{"compound": "CeSn3S8", "space_group": "Pm-3m", "method": "SevenNet-0 (machine-learned potential)", "Debye temperature derived from elastic moduli [K]": 166.0}
{"compound": "tetragonal MgZr2Sn intermetallic", "space_group": "#139", "method": "PBEsol", "Debye temperature derived from elastic moduli [K]": 338.7}
{"compound": "monoclinic ordered MgGeP0.5Sb1.5", "space_group": "#5", "method": "r2SCAN", "Debye temperature derived from elastic moduli [K]": 255.1}
{"compound": "trigonal Nb2TaKRb2O9", "space_group": "#156", "method": "N12", "Debye temperature derived from elastic moduli [K]": 317.6}
{"compound": "orthorhombic Pt5Al intermetallic", "space_group": "#65", "method": "PBEsol", "Debye temperature derived from elastic moduli [K]": 286.2}
{"compound": "orthorhombic Ru5PdGa6 intermetallic", "space_group": "#71", "method": "PBEsol", "Debye temperature derived from elastic moduli [K]": 424.3}
{"compound": "CuGa3Ge", "space_group": "P3121", "method": "PET-OMat-S (machine-learned potential)", "Debye temperature derived from elastic moduli [K]": 219.7}
{"compound": "orthorhombic V4WRu intermetallic", "space_group": "#65", "method": "PBEsol", "Debye temperature derived from elastic moduli [K]": 471.8}
{"compound": "triclinic zinc mercury selenide (Zn2HgSe3)", "space_group": "#1", "method": "PET-OMat-S+D3(BJ) (machine-learned potential)", "Debye temperature derived from elastic moduli [K]": 215.7}
{"compound": "orthorhombic rubidium potassium cadmium silicide (RbKCdSi)", "space_group": "#38", "method": "r2SCAN", "Debye temperature derived from elastic moduli [K]": 167.8}
{"compound": "cubic Al4PN3", "space_group": "#221", "method": "PET-OMAD-S (machine-learned potential)", "Debye temperature derived from elastic moduli [K]": 930.6}
{"compound": "orthorhombic SnSbO2Cl", "space_group": "#63", "method": "MACE-MPA-0 (machine-learned potential)", "Debye temperature derived from elastic moduli [K]": 228.9}
{"compound": "orthorhombic TiNb5Mo6 intermetallic", "space_group": "#71", "method": "PBEsol", "Debye temperature derived from elastic moduli [K]": 362.4}
{"compound": "monoclinic sodium lithium calcium bromide (NaLiCaBr4)", "space_group": "#8", "method": "r2SCAN", "Debye temperature derived from elastic moduli [K]": 163.6}
{"compound": "Ca5MgTe6", "space_group": "C2/m", "method": "SevenNet-l3i5 (machine-learned potential)", "Debye temperature derived from elastic moduli [K]": 216.6}
{"compound": "tetragonal CaRb2Cl2I2", "space_group": "#139", "method": "PBEsol", "Debye temperature derived from elastic moduli [K]": 151.8}
{"compound": "tetragonal sodium lithium manganese iodide (NaLiMnI4)", "space_group": "#82", "method": "HSE06", "Debye temperature derived from elastic moduli [K]": 83.88}
{"compound": "Al2TaNbO8", "space_group": "P2", "method": "MACE-MPA-0+D3(BJ) (machine-learned potential)", "Debye temperature derived from elastic moduli [K]": 582.0}
{"compound": "ScGaSi2O7", "space_group": "C2", "method": "SevenNet-l3i5 (machine-learned potential)", "Debye temperature derived from elastic moduli [K]": 627.8}
{"compound": "monoclinic ordered Mg0.6Cd0.2Hg0.2Se0.2Te0.8", "space_group": "#8", "method": "HSE06", "Debye temperature derived from elastic moduli [K]": 178.5}
{"compound": "trigonal Sn2Ge3C", "space_group": "#156", "method": "PBEsol", "Debye temperature derived from elastic moduli [K]": 300.4}
{"compound": "InAl2BP4", "space_group": "Amm2", "method": "SevenNet-l3i5 (machine-learned potential)", "Debye temperature derived from elastic moduli [K]": 429.3}
{"compound": "monoclinic V8Mo4Cr intermetallic", "space_group": "#12", "method": "PBEsol", "Debye temperature derived from elastic moduli [K]": 380.1}
{"compound": "orthorhombic Ru4Ni intermetallic", "space_group": "#71", "method": "PBEsol", "Debye temperature derived from elastic moduli [K]": 543.3}
{"compound": "Ag8Ga2Sb", "space_group": "C2/m", "method": "MACE-MPA-0 (machine-learned potential)", "Debye temperature derived from elastic moduli [K]": 165.6}
{"compound": "monoclinic BaIrCu intermetallic", "space_group": "#12", "method": "PBEsol", "Debye temperature derived from elastic moduli [K]": 194.2}
{"compound": "monoclinic cadmium metastannate", "space_group": "#11", "method": "PBEsol", "Debye temperature derived from elastic moduli [K]": 308.7}
{"compound": "RbSr2TaO5", "space_group": "Immm", "method": "PBEsol", "Debye temperature derived from elastic moduli [K]": 393.3}
{"compound": "RbCuH2", "space_group": "Fd-3m", "method": "PBEsol", "Debye temperature derived from elastic moduli [K]": 322.7}
{"compound": "orthorhombic CaRhBi intermetallic", "space_group": "#62", "method": "PBEsol", "Debye temperature derived from elastic moduli [K]": 207.5}
{"compound": "tetragonal SrZrPt2 intermetallic", "space_group": "#123", "method": "PBEsol", "Debye temperature derived from elastic moduli [K]": 223.0}
{"compound": "monoclinic copper germanium telluride", "space_group": "#8", "method": "r2SCAN", "Debye temperature derived from elastic moduli [K]": 227.5}